Computed values

With PET-OMAD-S (machine-learned potential), we obtain for GaAu6Sb (Pmm2, orthorhombic) (remark: doubtful: it relaxed to a cell whose proportions differ from the given one's by over 8%) a shear modulus (Hill average) of 12.41 GPa, a Young's modulus (Hill average) of 36.01 GPa, a Poisson's ratio (Hill average) of 0.451, a longitudinal speed of sound in a polycrystal of 2.949 km/s, a transverse speed of sound in a polycrystal of 0.880 km/s and an elastic Debye temperature of 114.4 K.
Calculations on AlPb2NbO6 (Pmm2) with SevenNet-0+D3(BJ) (machine-learned potential) yield a shear modulus (Hill average) of 67.13 GPa, a Young's modulus (Hill average) of 173.0 GPa, a Poisson's ratio (Hill average) of 0.288, a longitudinal speed of sound in a polycrystal of 5.204 km/s, a transverse speed of sound in a polycrystal of 2.838 km/s and an elastic Debye temperature of 405.4 K.
Calculations on 3R-WS2 (R3m, rhombohedral) with DFT (LDA) yield a shear modulus (Hill average) of 50.24 GPa, a Young's modulus (Hill average) of 121.0 GPa, an elastic constant C11 of 268.8 GPa, an elastic constant C12 of 62.35 GPa and an elastic constant C13 of 18.06 GPa. When WS2 (P63/mmc) is measured, the Young's modulus is 302.4 GPa (monolayer).
With DFT-PBEsol, we obtain for Sn2Si7C (P1, triclinic) (remark: doubtful: it relaxed to a cell whose proportions differ from the given one's by over 8%) a shear modulus (Hill average) of 51.25 GPa, a Young's modulus (Hill average) of 127.9 GPa, a Poisson's ratio (Hill average) of 0.248, a longitudinal speed of sound in a polycrystal of 6.403 km/s, a transverse speed of sound in a polycrystal of 3.708 km/s and an elastic Debye temperature of 452.4 K.
Calculations on YSc2InN4 (P2/m) with PET-MAD-S 1.6+D3(BJ) (machine-learned potential) yield a shear modulus (Hill average) of 125.5 GPa, a Young's modulus (Hill average) of 305.5 GPa, a Poisson's ratio (Hill average) of 0.217, a longitudinal speed of sound in a polycrystal of 7.688 km/s, a transverse speed of sound in a polycrystal of 4.623 km/s and an elastic Debye temperature of 658.5 K.
With PET-OMAD-S (machine-learned potential), we obtain for Cs2CuAlCl6 (P4/mmm) a shear modulus (Hill average) of 15.94 GPa, a Young's modulus (Hill average) of 39.29 GPa, an elastic constant C11 of 62.70 GPa, an elastic constant C12 of 28.68 GPa, an elastic constant C13 of 15.17 GPa and an elastic constant C33 of 20.39 GPa.
With PET-MAD-S 1.6 (machine-learned potential), we obtain for ZrSr2CAs4 (C2/m, monoclinic) a shear modulus (Hill average) of 28.47 GPa and a Young's modulus (Hill average) of 73.28 GPa.
Calculations on HgZn5S4Se2 (Cm) with SevenNet-0+D3(BJ) (machine-learned potential) yield a shear modulus (Hill average) of 22.42 GPa, a Young's modulus (Hill average) of 60.52 GPa, a Poisson's ratio (Hill average) of 0.349, a longitudinal speed of sound in a polycrystal of 4.301 km/s, a transverse speed of sound in a polycrystal of 2.069 km/s and an elastic Debye temperature of 249.1 K.
With GFN1-xTB (tight binding), we obtain for SnSi5 (Imm2, orthorhombic) a shear modulus (Hill average) of 39.69 GPa, a Young's modulus (Hill average) of 102.9 GPa, a Poisson's ratio (Hill average) of 0.297, a Vickers hardness (empirical estimate) of 5.993 GPa, a longitudinal speed of sound in a polycrystal of 6.672 km/s and a transverse speed of sound in a polycrystal of 3.588 km/s.
Calculations on ZnHg2Mg3S6 (P3m1, trigonal) with PET-OMAD-S (machine-learned potential) yield a shear modulus (Hill average) of 16.64 GPa, a Young's modulus (Hill average) of 45.64 GPa, an elastic constant C11 of 82.07 GPa, an elastic constant C12 of 50.29 GPa, an elastic constant C13 of 43.65 GPa and an elastic constant C33 of 93.75 GPa.
With DFT-r2SCAN, we obtain for ordered Cd0.75Zn0.25S (P-43m, cubic) a shear modulus (Hill average) of 20.81 GPa, a Young's modulus (Hill average) of 56.44 GPa, an elastic constant C11 of 81.09 GPa, an elastic constant C12 of 57.32 GPa and an elastic constant C44 of 30.29 GPa.
Calculations on Cu2NiCo (Pmm2, orthorhombic) with PET-OMat-S (machine-learned potential) yield a shear modulus (Hill average) of 67.40 GPa, a Young's modulus (Hill average) of 178.7 GPa, a Poisson's ratio (Hill average) of 0.326, a longitudinal speed of sound in a polycrystal of 5.383 km/s, a transverse speed of sound in a polycrystal of 2.736 km/s and an elastic Debye temperature of 407.0 K.
Calculations on pyrochlore Zr2Lu2O7 with SevenNet-0 (machine-learned potential) yield a shear modulus (Hill average) of 83.85 GPa, a Young's modulus (Hill average) of 216.7 GPa, an elastic constant C11 of 314.2 GPa, an elastic constant C12 of 104.0 GPa and an elastic constant C44 of 72.05 GPa.
Calculations on antifluorite Cu2S with SevenNet-l3i5 (machine-learned potential) yield a shear modulus (Hill average) of 13.31 GPa, a Young's modulus (Hill average) of 38.32 GPa, an elastic constant C11 of 113.5 GPa, an elastic constant C12 of 102.2 GPa and an elastic constant C44 of 23.39 GPa.
With DFT (LDA), we obtain for 2H beta-GaSe a shear modulus (Hill average) of 18.53 GPa, a Young's modulus (Hill average) of 46.61 GPa, an elastic constant C11 of 102.5 GPa, an elastic constant C12 of 27.28 GPa and an elastic constant C13 of 10.48 GPa.
With PET-OMat-S (machine-learned potential), we obtain for ZrVTi2Si4 (Cmmm) a shear modulus (Hill average) of 32.86 GPa and a Young's modulus (Hill average) of 90.82 GPa.